## ScGe2InTe5 (P3m1), +0.5% biaxial strain in the (0001) plane
PBE results
density of states at the Fermi energy: 0.109 states/eV per atom

## ordered K0.5Rb0.5Fe2As2 (Cmmm, orthorhombic)
PBE results
density of states at the Fermi energy: 0.880 states/eV per atom
spin polarization near the Fermi level: -70.47 %
maximum local spin moment: 0.942 μ_B

## CoNiSiZn (F-43m, cubic), at 6 GPa
SCAN results
density of states at the Fermi energy: 0.629 states/eV per atom
avg. Fermi velocity v_F: 5.004 10⁵ m/s

## CrN4Nb3 (Imm2, orthorhombic), at 6 GPa
PBEsol results
density of states at the Fermi energy: 0.361 states/eV per atom

## PdPtZn2 (Pmmm, orthorhombic), -2% biaxial strain in the (001) plane
WC results
density of states at the Fermi energy: 0.197 states/eV per atom
avg. Fermi velocity v_F: 11.28 10⁵ m/s
strain energy: 10.77 meV per atom
average in-plane stress (tensile positive): -6.052 GPa

## HfTa2 (Fd-3m), on the lattice of HfV2
PBE results
density of states at the Fermi energy: 1.635 states/eV per atom

## half-Heusler AuLiSb, +3% uniaxial strain along [110], other dimensions held
LDA results
density of states at the Fermi energy: 0.412 states/eV per atom
avg. Fermi velocity v_F: 8.065 10⁵ m/s
strain energy: 4.793 meV per atom
uniaxial stress σ (positive in tension): 2.461 GPa

## GaMoTa2 (Fm-3m, cubic), on the lattice of Ta2MoLi
LDA results
density of states at the Fermi energy: 1.271 states/eV per atom
avg. Fermi velocity v_F: 2.945 10⁵ m/s

## ordered In0.5Al0.5Sb0.5As0.5 (R3m, rhombohedral)
PBE results
density of states at the Fermi energy: 0.032 states/eV per atom

## AlIn2S2Te2 (P3m1, trigonal)
r²SCAN+D3(BJ) results
density of states at the Fermi energy: 0.419 states/eV per atom

## tricobalt tetraselenide (Co3Se4) (C2/m, monoclinic)
r2SCAN results
density of states at the Fermi energy: 0.473 states/eV per atom
spin polarization near the Fermi level: -8.19 %
maximum local spin moment: 1.231 μ_B

## rock salt carborundum (Fm-3m, cubic)
LDA results
density of states at the Fermi energy: 0.169 states/eV per atom
avg. Fermi velocity v_F: 4.728 10⁵ m/s

## GeTiZr (Cmcm, orthorhombic), +1.2% biaxial strain in the (001) plane
RPBE results
density of states at the Fermi energy: 1.339 states/eV per atom
strain energy: 3.919 meV per atom
average in-plane stress (tensile positive): 2.687 GPa

## ReS2Se2W (P3m1, trigonal)
vdW-DF2 results
density of states at the Fermi energy: 0.592 states/eV per atom

## O6Pb2TiV (Pmm2, orthorhombic)
r2SCAN results
density of states at the Fermi energy: 0.300 states/eV per atom

## vanadium(IV) carbide (VC) (P6_3/mmc, hexagonal), started as wurtzite
LDA results
density of states at the Fermi energy: 0.684 states/eV per atom
avg. Fermi velocity v_F: 3.668 10⁵ m/s
energy relative to the rock-salt phase: 163.4 meV per atom

## NbO6Pb2Zr (P4/mmm, tetragonal), at 9 GPa
revPBE results
density of states at the Fermi energy: 0.372 states/eV per atom

## CoPdSi2Ge2 (R-3m)
PBE results
density of states at the Fermi energy: 0.279 states/eV per atom

## GaGeInSe4 (I-4m2, tetragonal)
PBE results
density of states at the Fermi energy: 0.339 states/eV per atom

## rock salt scandium monoantimonide
PBEsol results
density of states at the Fermi energy: 0.178 states/eV per atom
avg. Fermi velocity v_F: 6.838 10⁵ m/s
Hill-averaged shear modulus G_H: 36.60 GPa
Hill-averaged Young's modulus: 93.89 GPa
elastic constant C11: 169.1 GPa
elastic constant C12: 23.38 GPa

## GePdPtSi (Pmn2_1, orthorhombic), on the lattice of PtNiGeSi
PBEsol results
density of states at the Fermi energy: 0.236 states/eV per atom

## S2Se2SnTi (P3m1, trigonal)
PBE+D3(BJ) results
density of states at the Fermi energy: 0.561 states/eV per atom

## platinum (Pt) (Fm-3m, cubic)
PBEsol results
density of states at the Fermi energy: 1.936 states/eV per atom
avg. Fermi velocity v_F: 4.182 10⁵ m/s
Hill-averaged shear modulus G_H: 68.70 GPa
Hill-averaged Young's modulus: 191.2 GPa
elastic constant C44: 81.07 GPa
experimental value: shear modulus = 61 GPa (fcc), Young's modulus = 171 GPa (fcc, 293 K, static), C44 = 76.5 GPa (fcc)

## Ge2PbSi (P3m1, trigonal), at 6 GPa
TPSS results
density of states at the Fermi energy: 0.209 states/eV per atom
avg. Fermi velocity v_F: 4.712 10⁵ m/s

## ordered Si0.5Ge0.5 (P6_3/mmc, hexagonal)
PBEsol results
remark: doubtful
density of states at the Fermi energy: 0.353 states/eV per atom

## AuCl6Cs2Sb (P4/mmm, tetragonal)
optB88-vdW results
remark: doubtful
density of states at the Fermi energy: 0.180 states/eV per atom

## alpha-ditantalum carbide (P-3m1, trigonal), +2.4% biaxial strain in the (0001) plane
r2SCAN results
density of states at the Fermi energy: 0.244 states/eV per atom
avg. Fermi velocity v_F: 4.508 10⁵ m/s

## InGaBi2 (R3m), on the lattice of InGaSb2
PBEsol results
density of states at the Fermi energy: 0.089 states/eV per atom

## NbSn2S3Se3 (P3m1), -4.5% biaxial strain in the (0001) plane
PBE+D3(BJ) results
density of states at the Fermi energy: 0.257 states/eV per atom
strain energy: 48.65 meV per atom
average in-plane stress (tensile positive): -8.142 GPa

## Gd2Au2GaSb (P-6m2)
PBEsol results
density of states at the Fermi energy: 0.418 states/eV per atom
maximum local spin moment: 6.969 μ_B

## hcp Mn (P63/mmc)
rSCAN results
remark: doubtful
density of states at the Fermi energy: 1.169 states/eV per atom
avg. Fermi velocity v_F: 3.106 10⁵ m/s

## IrMoO4 (Cmmm, orthorhombic), at 20 GPa
PBEsol+U results
remark: not the ground state
density of states at the Fermi energy: 0.216 states/eV per atom
spin polarization near the Fermi level: 19.35 %
maximum local spin moment: 1.490 μ_B